Simulation summary

polar orthorhombic (Pca21) Hf0.5Zr0.5O2 with Ca on 3.12% of the cation sites and compensating vacancies on 1.56% of the O sites ((111) film at +2% biaxial strain, one quasi-random Zr16Hf15CaO63 cell, uniform polarization reversal through the tetragonal structure) was studied in r²SCAN+rVV10 (remark: the tetragonal structure is no minimum here, so the path may pass by others), where its mean anion–cation relative displacement equals 0.481 Å and its effective anion charge averaged over the switching path equals -1.96 e.
Within r²SCAN+rVV10, wurtzite-phase Al₀.₆₇Sc₀.₃₃N in which phosphorus occupies 8.33% of the anion positions (stress-free, one quasi-random Al32Sc16P4N44 cell, uniform polarization reversal through the layered hexagonal structure) is found to have a mean anion–cation relative displacement of 1.066 Å and an effective anion charge averaged over the switching path of -2.98 e.
HfO₂:Ba (Pca2₁, 3.12% cation-site substitution, 1.56% of O sites vacant for charge balance) ((001) film at +1% biaxial strain, one quasi-random Hf31BaO63 cell, uniform polarization reversal with oxygen crossing the cation planes, through Pbcm) was studied in r²SCAN+rVV10, where its mean anion–cation relative displacement equals 0.684 Å and its effective anion charge averaged over the switching path equals -2.08 e.
Within r²SCAN+rVV10, Hf₀.₅Zr₀.₅O₂:Mg (Pca2₁, 3.12% cation-site substitution, 1.56% of O sites vacant for charge balance) (stress-free, one quasi-random Zr16Hf15MgO63 cell, uniform polarization reversal with oxygen crossing the cation planes, through Pbcm) is found to have a mean anion–cation relative displacement of 0.703 Å and an effective anion charge averaged over the switching path of -2.00 e.